Simulation summary

Crystal & Space group & Functional & Remark & Formation energy [eV per atom] \\
\hline
Pd$_6$MoSi$_6$ & P6/mmm & PBE & - & -0.3 \\
Pb$_2$MgF$_6$ & P$\bar{3}$m1 & PET-MAD-S 1.6 (machine-learned potential) & - & -2.9 \\
SnGa & P6$_3$mc & WC & - & 0.2 \\
Zn$_3$HgS$_2$Se$_2$ & Cm & PBEsol & doubtful: it includes the strain energy of another functional's geometry & -0.6 \\
WMoS2Se2 & Pm & r2SCAN & doubtful: it includes the strain energy of another functional's geometry & -0.8 \\
Nb$_5$C$_2$N$_3$ & R$\bar{3}$m & PBEsol & doubtful: it includes the strain energy of another functional's geometry & -1.0 \\
CaCdSn$_2$O$_6$ & R3 & WC & doubtful: it includes the strain energy of another functional's geometry & -1.9 \\
SnGe & P2 & PET-MAD-S 1.6 (machine-learned potential) & - & 0.3 \\
ZnSnO$_3$ & R32 & r2SCAN & - & -1.7 \\
ScZrMn12P7 & Pm & PBE & - & -0.7 \\
Ti$_2$IrPtSi$_4$ & Pm & r2SCAN+rVV10 & doubtful: it includes the strain energy of another functional's geometry & -0.5 \\
MgZn5O6 & Cm & PBE & doubtful: it includes the strain energy of another functional's geometry & -1.6 \\